DFT results

formula  space group  system  functional  remark  result
gas-phase dissociative ionization e⁻ + Pd(acac) → Pd + acac⁺ (rearranged) + 2 e⁻  -  acac: acetylacetonato  B2GP-PLYP-D3(BJ)//ωB97X-D3(BJ)  not checked against measurements  thermochemical threshold at 0 K 10.95 eV
cubic (B1) AlN with 8.33% cation-site Zn and 8.33% anion-site O substitution  -  no applied stress, one SQS realization with cell contents Al44Zn4N44O4  PBEsol  the same calculation in r2SCAN+rVV10 missed its lab check  relative energy with respect to the wurtzite phase 243.2 meV per formula unit
third intermediate in the aqueous cleavage of the Si-N bond of SiF3-N(SiH3)2 (a cluster model of silicon nitride) by HF  -  3 further explicit waters, etchant at 1 mol/L, associative path; at this point: adduct  ωB97M-V/SMD//B3LYP-D4  -  WBI(Si–N_leaving) 0.40; q_IAO(central Si) 1.98 e; q_IAO(leaving N) -1.09 e; Wiberg bond order of the new Si–O bond 0.43
interstitial C at the (10 -9 -1 7)/(5 -11 6 7) asymmetric grain boundary (22°) of hcp Ru  -  MLIP stability rank 2/101 (rank 1 most stable), solute coverage 0.84 atoms/nm²  r2SCAN  not checked against measurements; the solute changed the boundary's structure; includes a gain of the host's own  energy of segregation from the most favorable bulk Ru site (negative for exothermic segregation) -1.80 eV
sapphire (Al2O3)  -  defect pair of fluorine incorporated on the oxygen sublattice and the hydrogen interstitial (F(O)–H(i)), charge -1, spin 1/2, about C1 symmetry, nucleus: O with 4 Al at 1.79 to 2.06 Å, 1.88 Å from the atom with the most spin  HSE06  this charge is never the stable one  ¹⁷O A-tensor eigenvalue of smallest magnitude -181 MHz; intermediate-magnitude principal value of the ¹⁷O hyperfine tensor -182 MHz; oxygen-17 hyperfine interaction tensor eigenvalue farthest from zero -219 MHz; core-polarization contribution to the ¹⁷O isotropic hyperfine coupling constant 6.79 MHz
zinc-blende InP  F-43m  vacancy of In, charge 0, spin 1/2, about Cs symmetry, nucleus: P with 4 In at 2.55 to 2.59 Å, 2.59 Å from the atom with the most spin  r2SCAN on HSE06 geometries  a lower, rearranged state exists; the state is in doubt  atomic spin population (Voronoi partitioning) 0.063 electrons
non-crystalline In–Ga–Zn oxide with [In]:[Ga]:[Zn] = 1:1:2  -  O atom (bonded to 1 In, 1 Ga and 1 Zn; 3.06 Å from the defect) at an O vacancy (charge +2; the missing O was bonded to 2 Ga and 1 Zn; nearest metals Ga at 2.1 Å, Zn at 2.4 Å, Zn at 3.1 Å, Ga at 3.2 Å and Zn at 3.5 Å)  LAK on r2SCAN geometries  such values missed their lab check; a learned potential made the glass  ¹⁷O quadrupole coupling constant (C_Q) 4.53 MHz
free-standing HfO2 slab (parent phase: non-polar orthorhombic Pbcn, orientation: (001), cation layers: 6)  -  H2O adsorbed on both surfaces at 2 per 28 Å² each, indexed to lattice parameters 4.9, 5.7 and 5.2 Å  r2SCAN+rVV10  the same calculation in HSE06 missed its lab check; sensitive to the arrangement of H; the k-mesh can miss a band edge  IE from the bulk valence band edge (two-face mean) 7.11 eV
diamond cubic Si  -  calcium interstitial (Ca(i)), charge +1, spin 1/2, about C3v symmetry, nucleus: Si with 4 Si at 2.35 to 2.36 Å, 4.56 Å from the atom with the most spin, mean of 3 alike  PBEsol on HSE06 geometries  probably depends on the cell's size  atomic spin population (Voronoi partitioning) 0.006 electrons
Br2* -> 2 Br* on Si-terminated TaSi2(10-12)  -  -  harmonic transition-state theory on optB88-vdW//rev-vdW-DF2  the same calculation in rev-vdW-DF2 missed its lab check on barriers; the saddle is mainly another motion than the bond's breaking; a reactant or product has no intact minimum  log10 of the reverse rate coefficient in s⁻¹ per surface site at 300 °C, for unit coverages of the reacting species -12.8
the gas-phase dissociative electron attachment e⁻ + CH3CF=CH2 → CH2CFCH2 + H⁻  -  parent molecule: 2-fluoropropene  CCSD(T)//ωB97X-D3(BJ)  not checked against measurements  thermochemical threshold at 0 K 3.08 eV
gaseous MoCp(CO)3  -  name: tricarbonyl(cyclopentadienyl)molybdenum  ωB97M-V//ωB97X-D3(BJ)  not checked against measurements  EA_vert 1.99 eV; vertical electron detachment energy of the anion 2.69 eV
gas-phase dissociative ionization e⁻ + BH2(tBu) → BH2 + tBu⁺ + 2 e⁻  -  -  B2GP-PLYP-D3(BJ)//ωB97X-D3(BJ)  not checked against measurements  thermochemical threshold at 0 K 10.68 eV
complex formed between CH3CH2OH and Si(OH)(OSiH3)3 in the gas phase before they react to yield H2O and Si(OSiH3)3(OCH2CH3)  -  singlet; second reactant: a molecular model of a lone silanol; surface modeled: silica  PW6B95-D3(BJ)//ωB97X-D3(BJ)  not checked against measurements  ΔH_298 with respect to the isolated reactants -35.3 kJ/mol
the gas-phase dissociation NbBr3 → NbBr2 + Br  -  -  r2SCAN-D4//ωB97X-D3(BJ)  not checked against measurements  BDE at 0 K 3.78 eV
B2 TiRh  Pm-3m  -  r2SCAN + SOC  not checked against measurements; the lattice has imaginary phonons at 295 K in one or more functionals  areal ballistic conductance for transport normal to the (001) plane 1.35 ×10¹⁵ S/m²; areal ballistic conductance for transport normal to the (110) plane 1.36 ×10¹⁵ S/m²; areal ballistic conductance for transport normal to the (111) plane 1.38 ×10¹⁵ S/m²; ballistic conductance per area, mean over all planes 1.36 ×10¹⁵ S/m²
H/monolayer WSe2 (freestanding)  -  0.66 adsorbates per nm²  RPBE-D3//r2SCAN+rVV10  not checked against measurements  adsorption energy, negative when adsorption is favourable -0.88 eV; adsorption energy relative to ½ H2 1.41 eV
antipolar Pbca Hf0.5Zr0.5O2 co-doped with 12.5% Gd and 6.25% Ge on the cation sublattice and charge-compensated by 3.12% vacancies on the O sublattice  -  no applied stress, one SQS realization with cell contents Hf13Zr13Gd4Ge2O62  PBEsol  not checked against measurements  energy difference from the polar Pca2_1 phase, E − E(Pca2_1) 6.0 meV per formula unit
the reaction NH2* + O* → NH* + OH* on Ru/Si-terminated CsCl-type RuSi(110)  -  -  harmonic transition-state theory on rev-vdW-DF2  this method missed its lab check on barriers  log10 of the reverse rate coefficient in s⁻¹ per surface site at 300 °C, for unit coverages of the reacting species 7.1
free-standing Hf0.5Zr0.5O2 slab (parent phase: non-polar orthorhombic Pbcn, orientation: (110), cation layers: 3)  -  Miller indices referred to a 5.0 × 5.7 × 5.2 Å cell, alternating Hf and Zr planes, clean surface  r2SCAN+rVV10  not checked against measurements; the k-mesh can miss a band edge  electron affinity from the bulk CBM, averaged over both surfaces 1.75 eV
Mo(110) surface with a 1/2 ML (2×1) oxygen overlayer in threefold sites  -  C atom (bonded to 3 H and C) of intact adsorbed RuCpEt(CO)2, adsorbate coverage of 0.89 per nm²  r2SCAN ΔSCF on r2SCAN+rVV10 geometries  its lab check passed, but had no case like this  C 1s core-level binding energy relative to EF (calibrated against one experimental peak) 284.26 eV
gas-phase reaction AsHMe2 → AsMe2 + H  -  -  PBE0-D3(BJ)  -  d(As-H) to the leaving ligand in the reactant 1.523 Å; total WMBO to the leaving ligand 0.97; relaxed force constant of the bond that breaks 274 N/m; QTAIM charge of the leaving ligand in the reactant -0.30 e; electronic dissociation energy to unrelaxed fragments 312 kJ/mol
O_i near the a-Al2O3/a-InGa3Zn2O8 interface  -  distance to interface 2 = 2.9 Å, in a-Al2O3, CN(Al) = 4 at q = +2, CN(Al) = 3 at q = -2  HSE06  one site in one model; a metastable level; the defect moves or rebonds away from this site; this method missed its lab check  ε(+2/+1) − E_VBM, a-InGa3Zn2O8 1.20 eV; Ec − E(+2/+1), amorphous InGa3Zn2O8 1.66 eV; ε(+2/+1) − E_VBM, a-Al2O3 0.87 eV; Ec − E(+2/+1), amorphous Al2O3 4.57 eV
the reaction Ir(EtCp)(chd)* + O* → Ir(cyclo[C(CHCH3)CHCHCHCH])(chd)* + OH* on Ir(111)  -  chd: 1,3-cyclohexadiene  harmonic transition-state theory on optB88-vdW//rev-vdW-DF2  the same calculation in rev-vdW-DF2 missed its lab check on barriers  log10 of the forward rate coefficient in s⁻¹ per surface site at 200 °C, for unit coverages of the reactants 0.8; log10 of the forward rate coefficient in s⁻¹ per surface site at 300 °C, for unit coverages of the reactants 3.2; log10 of the forward rate coefficient in s⁻¹ per surface site at 400 °C, for unit coverages of the reactants 4.9; log10 of the reverse rate coefficient in s⁻¹ per surface site at 300 °C, for unit coverages of the reacting species -17.5